DFT results

With DFT-r2SCAN, we obtain for PtAg5 (P4/mmm) a calculated band gap Eg of 0.00 eV.
Calculations on SZr2(11-20) (P-3m1) (10.6 Å thin film) with DFT-HSE06 yield a calculated band gap Eg of 0.00 eV.
Calculations on a thin film exposing the (010) face of Hf3In2PdPt2Zn (~13 Å thick ({10-10} of the parent hexagonal lattice), outermost In replaced by Tl) with MS-B86bl yield a calculated band gap Eg of 0.00 eV.
With DFT-HSE06, we obtain for CdS3Zn2(100) (Imm2) (3.9 Å thin film) a calculated band gap Eg of 3.58 eV.
With DFT-PBEsol, we obtain for Cl2H3Rb5(100) (C2/m) (12.5 Å thin film) a calculated band gap Eg of 2.32 eV.
Calculations on Mo4TaW2(010) (Cm) (6.3 Å thin film) with DFT-HSE06 yield a calculated band gap Eg of 0.00 eV.
Calculations on CdHg2MgTe4 (P4mm) with mBEEF yield a calculated band gap Eg of 0.00 eV.
With DFT-HSE06, we obtain for C3Mo4(11-20) (R3m) (7.5 Å thin film) a calculated band gap Eg of 0.00 eV.
With HSEsol, we obtain for a thin film exposing the (100) face of Co3Fe2Ni2 (roughly 8 angstroms thick, using the ordered phase's crystallographic axes, outermost iron atoms replaced by ruthenium) a calculated band gap Eg of 0.00 eV.
Calculations on Ga2MgZn6 (Immm) with DFT-HSE06 yield a calculated band gap Eg of 0.00 eV.
With DFT-HSE06, we obtain for BaCF(010) (C2/m) (10.8 Å thin film) a calculated band gap Eg of 4.07 eV.
Calculations on Ni4Sn2YZn(11-20) (R-3m) (4.2 Å thin film) with HISS yield a calculated band gap Eg of 0.00 eV.
With optB86b-vdW, we obtain for Al5As2P2Sb (Cm) a calculated band gap Eg of 0.90 eV.
With DFT-HSE06, we obtain for Ga4MgYb(11-20) (P-6m2) (6.5 Å thin film) a calculated band gap Eg of 0.00 eV.
With DFT-PBEsol, we obtain for CHfZr(11-20) (P3m1) (8.2 Å thin film) a calculated band gap Eg of 0.00 eV.
Calculations on Ge2SeTe (P21/m) with GW (G₀W₀@r²SCAN) yield a calculated band gap Eg of 0.35 eV.